Computed values

monoclinic CdCu₂GeSe₂Te₂ in C2, (100) slab
functional: r2SCAN+rVV10
surface energy per unit area: 0.43 J m-2